We ran r2SCAN on cubic Laves phase CaNi2 and found that its crystal density is 5.80 g/cm3, its decomposition energy (negative if stable) is -19 meV atom⁻¹, its E_coh is 3.92 eV per atom and its N(EF) is 0.74 per eV per atom.

We ran r²SCAN+rVV10 on tetragonal ThPtGe3 [I4mm] and found that its crystal density is 10.94 g/cm3, its decomposition energy (negative if stable) is 108 meV atom⁻¹, its E_coh is 5.57 eV per atom and its N(EF) is 0.33 per eV per atom.

When Cs2PdPt2S4 [Fmmm] is calculated with r²SCAN+rVV10, the crystal density is 6.28 g/cm3, the decomposition energy (negative if stable) is -6 meV atom⁻¹ and the E_coh is 4.28 eV per atom.

We ran r²SCAN+rVV10 on B19 VPt [Pmma] and found that its crystal density is 14.40 g/cm3, its decomposition energy (negative if stable) is -118 meV atom⁻¹, its E_coh is 6.20 eV per atom and its N(EF) is 0.47 per eV per atom.

We ran r²SCAN+rVV10 on orthorhombic RbSnBr2Cl [Pnma] and found that its crystal density is 4.11 g/cm3, its decomposition energy (negative if stable) is 2 meV atom⁻¹ and its E_coh is 3.16 eV per atom.

We ran r2SCAN on monoclinic Pb2BiF7 [Cm] and found that its crystal density is 8.02 g/cm3, its decomposition energy (negative if stable) is 41 meV atom⁻¹ and its E_coh is 3.96 eV per atom.

When orthorhombic TiNiGe [Pnma] is calculated with BEEF-vdW, the crystal density is 7.02 g/cm3 and the N(EF) is 0.15 per eV per atom. In the lab, it shows a density of 7.11 g/cm³ (NiTiSi type, 293 K, X-ray density, X-ray diffraction).

We ran r2SCAN on rock-salt zinc monoxide [Fm-3m] and found that its crystal density is 6.96 g/cm3, its decomposition energy (negative if stable) is 103 meV atom⁻¹ and its E_coh is 3.69 eV per atom. In experiments on it, the density is 6.91 g/cm³ (rock salt). In experiments on ZnO (P63mc), the cohesive energy is 174 kcal/mol.

We ran r2SCAN on tetragonal potassium bromide [P4_2/mmc] and found that its crystal density is 2.05 g/cm3, its decomposition energy (negative if stable) is 189 meV atom⁻¹ and its E_coh is 2.89 eV per atom. In the lab, KBr (Fm-3m) shows a cohesive energy of 138.6 kcal/mol. In the lab, KBr (NaCl type, Fm-3m) shows a density of 2.75 g/cm³ (293 K, X-ray).

When orthorhombic BeCN2 [Pmc2_1] is calculated with r2SCAN, the crystal density is 1.94 g/cm3 and the E_coh is 5.82 eV per atom.

We ran r2SCAN on L21 ScNi2Al and found that its crystal density is 5.80 g/cm3, its decomposition energy (negative if stable) is -12 meV atom⁻¹, its E_coh is 4.85 eV per atom and its N(EF) is 0.54 per eV per atom.

We ran r²SCAN+rVV10 on InMo3Se3 [P63/m] and found that its crystal density is 6.92 g/cm3, its decomposition energy (negative if stable) is 6 meV atom⁻¹ and its E_coh is 4.61 eV per atom.

We ran r²SCAN+D4 on tetragonal lutetium oxide chloride [P4/nmm] and found that its crystal density is 7.87 g/cm3 and its decomposition energy (negative if stable) is 60 meV atom⁻¹.

We ran PBE on cubic LaRu [Pm-3m] and found that its crystal density is 8.82 g/cm3, its decomposition energy (negative if stable) is 169 meV atom⁻¹, its E_coh is 5.51 eV per atom and its N(EF) is 0.75 per eV per atom.

We ran PBE on hexagonal YAgGe [P-62m] and found that its crystal density is 7.12 g/cm3, its decomposition energy (negative if stable) is -77 meV atom⁻¹, its E_coh is 4.16 eV per atom and its N(EF) is 0.13 per eV per atom.

When orthorhombic KY2MnO5 [Immm] is calculated with r²SCAN+U, the crystal density is 4.82 g/cm3.